Computed values

formula  case  functional  remark  average O 1s XPS binding-energy shift (initial-state approximation, referenced to the same atoms without the defect) [eV]
amorphous gallium-zinc oxide (1:5 Ga:Zn)  11 non-hydroxyl O atoms (those within 4 Å of the defect) at interstitial H (charge +1; as a hydroxyl; nearest metals Ga at 2.5 Å, Zn at 2.6 Å, Zn at 2.9 Å, Zn at 2.9 Å and Zn at 3.0 Å)  r2SCAN  not checked against measurements; a learned potential made the glass; without the cell's charged background, about 0.2 eV higher per unit of positive charge  0.16
amorphous indium-gallium oxide (1:5 In:Ga)  13 non-hydroxyl O atoms (those within 4 Å of the defect) at interstitial H (charge +1; as a hydroxyl; nearest metals Ga at 2.4 Å, Ga at 2.5 Å, Ga at 2.6 Å, Ga at 2.8 Å and Ga at 3.1 Å)  r2SCAN  not checked against measurements; a learned potential made the glass; includes a lasting rearrangement of the glass; without the cell's charged background, about 0.2 eV higher per unit of positive charge  -0.06
a-InGaZnO (In:Ga:Zn = 10:1:1)  11 O atoms (those within 4 Å of the defect) at interstitial H (charge -1; as H on metal; nearest metals Ga at 1.6 Å, In at 2.9 Å, In at 3.1 Å, Zn at 3.2 Å and In at 3.3 Å)  r2SCAN  not checked against measurements; a learned potential made the glass; the structure isn't a minimum in HSE06; usually not the lowest form at this charge; without the cell's charged background, about 0.2 eV higher per unit of positive charge  -0.14
a-InGaZnO (In:Ga:Zn = 2:1:2)  13 O atoms (those within 4 Å of the defect) at an O vacancy (charge +2; the missing O was bonded to 2 In and 1 Zn; nearest metals In at 1.7 Å, In at 2.4 Å, Zn at 2.8 Å, Ga at 3.1 Å and Zn at 3.5 Å)  r2SCAN  not checked against measurements; a learned potential made the glass; without the cell's charged background, about 0.2 eV higher per unit of positive charge  0.29
amorphous In-Ga-Zn oxide (In:Ga:Zn = 2:3:1)  19 non-hydroxyl O atoms (those within 4 Å of the defect) at an O vacancy holding two H (charge +2; as one H on metal and a hydroxyl; the missing O was bonded to 1 In and 2 Ga; nearest metals Ga at 1.8 Å, In at 2.2 Å, Ga at 2.5 Å, Ga at 3.4 Å and Ga at 3.8 Å)  r2SCAN  not checked against measurements; a learned potential made the glass; without the cell's charged background, about 0.2 eV higher per unit of positive charge  0.17
non-crystalline InGaZnO₄ formed by cooling at 3 kelvin per picosecond  11 O atoms (those within 4 Å of the defect) at an O vacancy holding one H (charge +1; as H on metal; the missing O was bonded to 2 In and 2 Zn; nearest metals Zn at 1.9 Å, In at 2.0 Å, Zn at 2.3 Å, In at 2.4 Å and Ga at 3.4 Å)  r2SCAN  not checked against measurements; a learned potential made the glass; without the cell's charged background, about 0.2 eV higher per unit of positive charge  0.21
amorphous indium-gallium oxide (1:2 In:Ga)  20 O atoms (those within 4 Å of the defect) at an O vacancy holding two H (charge 0; as two H on metals; the missing O was bonded to 2 In and 1 Ga; nearest metals Ga at 1.9 Å, Ga at 2.7 Å, In at 2.9 Å, Ga at 3.2 Å and In at 3.3 Å)  r2SCAN  not checked against measurements; a learned potential made the glass  -0.21
a-InGaZnO (In:Ga:Zn = 2:1:3)  11 O atoms (those within 4 Å of the defect) at an O vacancy holding one H (charge +1; as H on metal; the missing O was bonded to 1 Ga and 2 Zn; nearest metals Ga at 1.8 Å, Zn at 1.9 Å, Zn at 2.1 Å, Zn at 2.9 Å and Ga at 3.3 Å)  r2SCAN  not checked against measurements; a learned potential made the glass; without the cell's charged background, about 0.2 eV higher per unit of positive charge  0.12